Computed values

Compound	Symmetry	Functional	⟨d⟩ from the Be site to its 4 NNs [angstrom]
Be2Si2P3As	C2	r²SCAN	2.197